the first transition state in the aqueous cleavage of the Si-C bond of Si(OH)3-CH2Si(OH)3 (a cluster model of SiC or SiCO) by HF, 3 further explicit waters, etchant at 1 mol/L, associative path; at this point: Si-F forms and H transfer | B3LYP-D4/C-PCM | length of the Si–C bond to the leaving group 1.868 Å | modulus of the imaginary frequency ωi 166 cm^-1 | Si-F distance (forming bond) 2.117 Å | entering group–reaction centre–leaving group angle 86 °
transition state for gas-phase ligand exchange between B(CH₃)₃ and SiCl(CH₃)₃ to give BCl(CH₃)₂ and Si(CH₃)₄, on the S = 0 spin surface | ωB97X-D3(BJ) | Si-C distance (forming bond) 2.27 Å | Si–C Mayer bond order (forming bond) 0.38
second transition state in the aqueous cleavage of the Si-C bond of Si(OH)F2-CH2SiH3 (a cluster model of SiC or SiCO) by water (helped by ethylenediamine), 3 further explicit waters, etchant at 1 mol/L, associative path; at this point: Si-C breaks and 2 H transfers | B3LYP-D4/C-PCM | length of the Si–C bond to the leaving group 2.763 Å | modulus of the imaginary frequency ωi 196 cm^-1
the gas-phase insertion SiH(CH3)3 + SiCl2 → CH3SiH(CH3)SiCl2CH3 | ωB97X-D3(BJ) | Si···C separation in the product after cleavage of this bond 3.59 Å | Mayer's bond order for the ruptured silicon-carbon bond in the reaction product 0.00 | Si-Si distance (new bond in the product) 2.32 Å | Si-Si Mayer bond order (new bond in the product) 0.91 | length of the newly formed Si–C bond in the product 1.85 Å | Mayer bond order of the product's new silicon–carbon bond 1.17
the transition state of the gas-phase reaction HfCp2Cl2 + cyclo[OSiH2OSiH2OSiH2] → Hf(OSiH2OSiH2OSiH2(cyclo[CHCHCHCHCH]))CpCl2, singlet path; second reactant: a molecular model of a siloxane ring of three Si; surface modeled: silica | ωB97X-D3(BJ) (remark: another of the model's groups binds in the highest saddle, which may lie too low) | Si-C distance (forming bond) 2.36 Å | Si–C Mayer bond order (forming bond) 0.35
intermediate in the aqueous cleavage of the Si-C bond of Si(OH)3-C6H5 (a cluster model of a low-k film, as made or after a plasma) by OH⁻, 3 further explicit waters, etchant at 1 mol/L, associative path; at this point: adduct | B3LYP-D4/C-PCM | length of the Si–C bond to the leaving group 1.887 Å